{"compound": "pair of neutral Ge and Hg atoms in vacuum", "system": "lowest electronic state found, positive if the Hg end is positive", "method": "scalar-relativistic r²SCAN", "dipole moment (0.35 Å apart) [D]": -1.73, "dipole moment (0.4 Å apart) [D]": -3.48, "dipole moment (0.45 Å apart) [D]": -4.09, "dipole moment (0.5 Å apart) [D]": -4.39, "dipole moment (0.6 Å apart) [D]": -3.15, "dipole moment (0.7 Å apart) [D]": -2.51}
{"compound": "gas-phase reaction Pb(OtBu)4 → Pb(OH)(OtBu)3 + Me2C=CH2", "method": "transition-state theory on ωB97M-V", "remark": "not checked against measurements", "log10 of the high-pressure rate constant in s⁻¹ (200 °C)": -11.5, "log10 of the high-pressure rate constant in s⁻¹ (300 °C)": -6.9, "log10 of the high-pressure rate constant in s⁻¹ (400 °C)": -3.7}
{"compound": "clean β-Ga2O3(010)", "system": "reaction Ga(OCH3)* + CH3OH(g) → Ga(OCH3)2* + H* (on O) at a top Ga atom (originally bonded to 3 O), 1.37 nm² cell", "method": "r²SCAN+rVV10", "remark": "not checked against measurements; the surface is metastable, as it has a lower form", "reaction energy of the ligand's uptake [eV]": -2.78}
{"compound": "β-silicon nitride", "system": "substitutional Cr on the Si site, charge -1, spin 3/2, about Cs symmetry, nucleus: Cr with 4 N at 1.89 to 1.91 Å, part of the defect and with the most spin", "method": "DD-PBE0 on HSE06 geometries", "net spin on the atom (in its Voronoi cell) [electrons]": 2.716}